DFT results

With transition-state theory on rev-vdW-DF2//r²SCAN+rVV10, we obtain for the reaction N-H* + AlMe2Cl → N-AlMeCl* + CH4 (first ligand exchange) on AlN(10-10) with NH2 on every surface Al and H on every surface N, one per atom (0.93 nm² simulation cell) (remark: r2SCAN+rVV10 missed its lab check on barriers) a log10 r (r in s⁻¹ per free site), from the gas phase at 1 Torr and 300 °C of 2.2, a log10 r (r in s⁻¹ per free site), from the gas phase at 1 Torr and 400 °C of 1.8, a lg(k/s⁻¹), adsorbed state → TS, at 100 °C of -2.2, a lg(k/s⁻¹), adsorbed state → TS, at 200 °C of 1.0, a lg(k/s⁻¹), adsorbed state → TS, at 300 °C of 3.1 and a lg(k/s⁻¹), adsorbed state → TS, at 400 °C of 4.5.
With ωB97M-V//ωB97X-D3(BJ), we obtain for the process GeBr2I(g) + e⁻ → GeBrI(g) + Br⁺(g) + 2e⁻ (remark: not checked against measurements) a 0 K thermochemical threshold energy of 13.19 eV.
Calculations on a Si vacancy in ZrSiO4 (zirconium orthosilicate) in I41/amd (charge -3, spin 1/2, about Cs symmetry, nucleus: Zr with 8 O at 1.98 to 2.41 Å, 2.15 Å from the atom with the most spin) with PBEsol on HSE06 geometries (remark: this charge is never the stable one) yield a quadrupole interaction constant eQV_zz/h for zirconium-91 of 15.5 MHz and a spin-up minus spin-down electron count in the atom's Voronoi cell of -0.007 electrons.
With r²SCAN, we obtain for an In atom (with a share of the trapped electrons; neighbours O at 2.13 and 2.19 Å; nearest metal Zn at 3.25 Å; 3.08 Å from the defect) at an O vacancy holding one H (charge -1; as H on metal; the missing O was bonded to 2 In and 1 Ga; nearest metals Ga at 1.9 Å, In at 2.0 Å, In at 3.1 Å, Zn at 3.1 Å and In at 3.8 Å) in InGaZnO4 (amorphous, low density, 4.75 g/cm³) (remark: a learned potential made the glass; it may ionize in a larger cell; metals trap two of the electrons, and in HSE06 such forms are almost never as stable as charge +1) a number of s electrons gained within the atom's sphere on introducing the defect of 0.34.
With B3LYP-D4/C-PCM, we obtain for the first transition state in the aqueous cleavage of the Si-N bond of Si(NH2)2F-NHSiH3 (a cluster model of silicon nitride) by water (helped by NH4⁺) (3 further explicit waters, etchant at 1 mol/L, associative path; at this point: Si-O forms) a length of the Si–N bond to the leaving group of 1.714 Å, an absolute value of the imaginary frequency of 38 cm⁻¹, a silicon–oxygen separation along the forming bond of 2.710 Å and an angle between the incoming and leaving groups at the reaction center of 80 deg.
Calculations on H2O adsorbed on a full inhibitor layer of butanethiol (bound by BuSH + OH* → C4H9S* + H2O; 3.1 per nm²) on amorphous Ta2O5 surface with an OH density of 4.7 nm⁻² (1.27 nm² periodic slab model) with r²SCAN+rVV10 (remark: this method missed its lab check on layers' densities and losses; one patch of a glass that a learned potential made; the slab has a lower form) yield an adsorption energy for molecular (undissociated) adsorption, negative if favourable of -0.92 eV.
With RPBE//r²SCAN+rVV10, we obtain for the reaction O-H* + MoO2Cl2 → O-MoO2Cl* + HCl (first ligand exchange) on amorphous HfO2 with 6.7 OH per nm² (1.19 nm² cell) (remark: not checked against measurements; one patch of a glass that a learned potential made) a reactant adsorption energy (negative if bound) of -0.06 eV and a ΔE_rxn from the separated reactants to the separated products, at the most favourable site found of 0.06 eV.
Calculations on Al at the Σ11 (332)[1-10] symmetric tilt grain boundary of fcc Cu (Γ = 1/1.20 atoms/nm²) with GGA-PBEsol (remark: only its sign in r2SCAN was checked against measurements) yield a Rice-Wang embrittlement energy per solute atom, signed negative for embrittlers and positive for cohesion enhancers, solute at its lowest-energy site on either fracture surface of -0.01 eV.
Calculations on the reaction OH* + toluidine → C7H8N* + H2O (toluidine = p-toluidine) on methyl-terminated amorphous SiO2 with residual OH (2.8 Si-CH3 and 1.4 OH per nm²), a model of SiOCH (1.45 nm² slab cell, gas phase at 10 Pa) with transition-state theory on optB88-vdW//r²SCAN+rVV10 (remark: not checked against measurements; one patch of a glass that a learned potential made; the slab may have a lower form) yield a −k_B d ln k_des/d(1/T) of the gaseous product at 250 °C of 0.24 eV and a log10 of the rate coefficient for desorption of the gaseous product in s⁻¹ at 250 °C of 12.1.
With scalar-relativistic LDA, we obtain for the Sc–Br pair (neutral atoms, isolated) (lowest-energy electronic solution found, vs. two non-interacting atoms) (remark: not checked against measurements) an interaction potential at an internuclear distance of 2 Å of -3.737 eV and an interaction potential at an internuclear distance of 2.2 Å of -4.760 eV.
Calculations on off-center Cl on Mo's site in Mo5Si3 in I4/mcm (the 4b Mo site) with PBEsol + defect scattering theory (remark: not checked against measurements) yield a Δρ_0,avg/c in the dilute limit of 55.4 μΩ cm per at.%.
Calculations on a free-standing (100) film of 8 cation layers cut from anatase (I41/amd) TiO2 (in-plane lattice relaxed, with areas as cut, bare) with PBEsol on r²SCAN+rVV10 geometries (remark: not checked against measurements) yield a γ_surf (mean of both faces) of 0.68 J/m2 and an absolute vacuum-level difference between the two surfaces of 0.00 eV.